{"compound": "Al3 Mn1 Rh2", "space_group": "P4/mmm, no. 123", "system": "-1.5% equibiaxial strain in (001)", "method": "LDA", "magnetic moment [Bohr magnetons per atom]": 0.24}
{"compound": "Al1 Ca2 Co1 O5", "space_group": "P1, no. 1", "method": "rev-vdW-DF2", "remark": "not the ground state", "magnetic moment [Bohr magnetons per atom]": 0.33}
{"compound": "Au1 N1 Ti3", "space_group": "Pm-3m, no. 221", "system": "+2% equibiaxial strain in (001)", "method": "r2SCAN", "magnetic moment [Bohr magnetons per atom]": 0.21}
{"compound": "Co2 Li1 Sn1", "space_group": "Fm-3m, no. 225", "system": "lattice fixed to that of Co2FeSn", "method": "r2SCAN+rVV10", "magnetic moment [Bohr magnetons per atom]": 0.00}
{"compound": "Co2 Si1", "space_group": "Fm-3m, no. 225", "system": "(001) biaxial strain, ε∥ = +2%, ε⊥ = 0", "method": "OFR2", "magnetic moment [Bohr magnetons per atom]": 0.16}
{"compound": "Ce1 Pd2 Sb2 Zr1", "space_group": "P-3m1, no. 164", "method": "PBEsol", "remark": "not the ground state", "magnetic moment [Bohr magnetons per atom]": 0.09}
{"compound": "Cr2 Ni1 O6 Sn1", "space_group": "R3, no. 146", "method": "TASK", "magnetic moment [Bohr magnetons per atom]": 0.40}
{"compound": "Co4 Zn1 Zr3", "space_group": "R-3m, no. 166", "method": "r2SCAN+rVV10", "magnetic moment [Bohr magnetons per atom]": 0.29}
{"compound": "B4 Co3 Cu1 Pr2", "space_group": "C222, no. 21", "method": "PBEsol+SOC", "magnetic moment [Bohr magnetons per atom]": 0.42}
{"compound": "L12 Mn3Ge", "space_group": "Pm-3m", "method": "HSEsol", "magnetic moment [Bohr magnetons per atom]": 3.17, "measured": "Mn3Ge (D0_22, I4/mmm): saturation moment per atom 0.23 μB (298 K, composition Mn3.4Ge)"}
{"compound": "Al1 Co1 Nb1 Ni1", "space_group": "F-43m, no. 216", "method": "optB88-vdW", "magnetic moment [Bohr magnetons per atom]": 0.21}
{"compound": "Ni1 Pt7", "space_group": "Fm-3m, no. 225", "system": "(001) biaxial strain, ε∥ = +2%, ε⊥ = 0", "method": "r2SCAN+rVV10", "remark": "doubtful", "magnetic moment [Bohr magnetons per atom]": 0.44}
{"compound": "Cs2 F5 Mo1", "space_group": "P4/mmm, no. 123", "system": "+1.5% equibiaxial strain in (001)", "method": "HLE17", "remark": "not the ground state", "magnetic moment [Bohr magnetons per atom]": 0.37}
{"compound": "MnNi2Al", "space_group": "Fm-3m", "method": "TM", "magnetic moment [Bohr magnetons per atom]": 1.07}
{"compound": "B2 Mn2 Tb1", "space_group": "I4/mmm, no. 139", "method": "PBEsol", "remark": "not the ground state", "magnetic moment [Bohr magnetons per atom]": 1.58}
{"compound": "Ir1 Sb1 V1", "space_group": "F-43m, no. 216", "system": "at 2.5 gigapascals", "method": "LDA (VWN)", "magnetic moment [Bohr magnetons per atom]": 0.33}